DFT results

rhombohedral Ca2Sn3O8 [R-3m] by DFT-HSE06 -> V/N 13.9 A^3/atom
monoclinic Be2Ge2AsP3 [C2] by G0W0 from r2SCAN (with r2SCAN's spin-orbit coupling added) -> calculated direct bandgap Eg,dir (G0W0 with SOC) 1.97 eV, calculated offset of the smallest direct gap above the band gap in G0W0 with SOC 0.32 eV
tetragonal Mg2PdAg [P4/mmm] by DFT-r2SCAN -> V/N 16.9 A^3/atom
Hg3CdSe4 [Pmn21], (110) surface by r2SCAN+rVV10 -> E_vac − E_VBM 5.65 eV
monoclinic BiMg2O4(110) surface [C2/m] by DFT-r2SCAN -> specific surface energy 0.40 J m-2
monoclinic PSe(102) surface [P21/c] by r2SCAN+rVV10 -> specific surface energy 0.15 J m-2
BaYCuSe3 [Cmcm], neutral Se vacancy, Se-rich by r2SCAN+rVV10 -> formation energy 3.95 eV
orthorhombic Fe3Ni3Pt2(112) surface [Pmmm] by DFT-r2SCAN -> specific surface energy 2.06 J m-2
cubic CsFeO2 by r2SCAN+U -> modulus of elasticity in shear 22 GPa, E-modulus 61 GPa
orthorhombic Cu2GeTeS2 [Imm2] by HSE06 with spin-orbit coupling where it matters, at 300 K -> m*_DOS,h (HSE06) 0.57 m₀
orthorhombic AcTe2S(010) surface [Cmcm] by DFT-r2SCAN -> specific surface energy 0.05 J m-2
orthorhombic CeNi2Cu2Al [Cmmm] by DFT-r2SCAN (remark: the magnetic order is undecided) -> largest site-resolved magnetic moment 0.69 μ_B, magnetisation μ0M 0.00 T, absolute spin polarisation at the Fermi level 0.00 %, lowest energy among non-FM spin configurations, referenced to FM -4 meV per magnetic atom
monoclinic Na2PtH2F8(22-1) surface [C2/m] by DFT-r2SCAN -> specific surface energy 0.30 J m-2
tetragonal FePt3Be2 [P4/mmm], double counting: fixed, kelvin: 600 by r2SCAN+DMFT at 600 K with a fixed double counting, paramagnetic -> DMFT gap in the paramagnetic phase 0.0 eV, max. long-lived local moment mz (DMFT, PM phase) 2.63 μ_B, highest DMFT-calculated instantaneous local moment along the quantization axis 2.83 μ_B
cubic MoSCl [F-43m] by G0W0 with spin-orbit coupling -> calculated energy band gap 1.78 eV
cubic ZnBe3Se4 [P-43m], P atom occupying a Se lattice site by r2SCAN, against HSE06's band edges -> acceptor ionization energy 0.99 eV, deepest defect energy level (above the VBM or below the CBM, whichever is closer) 0.99 eV